Computed values

Task: estimate the transition-state theory with Eckart tunneling on ωB97M-V//ωB97X-D3(BJ) result for the gas-phase oxygen transfer Rh(acac) + N2O → RhO(acac) + N2 (acac: acetylacetonate) (remark: this method missed its lab check on rates; a ground state's spin is unsure; a lower saddle may exist; a far lower saddle may exist).
Answer: log10 of the rate constant in cm³ molecule⁻¹ s⁻¹ (100 °C, high-pressure limit) -16.2, log10 of the rate constant in cm³ molecule⁻¹ s⁻¹ (200 °C, high-pressure limit) -15.7, log10 of the rate constant in cm³ molecule⁻¹ s⁻¹ (300 °C, high-pressure limit) -15.4 and log10 of the rate constant in cm³ molecule⁻¹ s⁻¹ (400 °C, high-pressure limit) -15.1

Q: What does transition-state theory with Eckart tunneling on r2SCAN-D4//ωB97X-D3(BJ) give for the gas-phase protolysis SiH3F + H2 → SiH4 + HF (remark: the same calculation in ωB97M-V missed its lab check on rates)?
A: The log10 of the rate constant in cm³ molecule⁻¹ s⁻¹ (100 °C, high-pressure limit) is -43.4, the log10 of the rate constant in cm³ molecule⁻¹ s⁻¹ (200 °C, high-pressure limit) is -36.7, the log10 of the rate constant in cm³ molecule⁻¹ s⁻¹ (300 °C, high-pressure limit) is -32.3 and the log10 of the rate constant in cm³ molecule⁻¹ s⁻¹ (400 °C, high-pressure limit) is -29.1.